First-principles data

When CoRhPt2 in Cmmm, orthorhombic is calculated with DFT-r2SCAN, the minimum Co–Rh interatomic distance is 2.69 Å and the nearest-neighbour Pt–Pt distance is 2.69 Å.
When K3In2As3 in Cmce, orthorhombic is calculated with r²SCAN+rVV10, the minimum In–As interatomic distance is 2.65 Å and the minimum K–As interatomic distance is 3.30 Å.
When ZrTiSi in P4/nmm is calculated with DFT-r2SCAN, the minimum Ti–Si interatomic distance is 2.69 Å and the minimum Zr–Si interatomic distance is 2.79 Å.
We ran r²SCAN+rVV10 on Sr(SH)I in P63mc, hexagonal and found that its minimum H–S interatomic distance is 1.34 Å, its minimum Sr–S interatomic distance is 2.94 Å and its minimum H–I interatomic distance is 3.19 Å.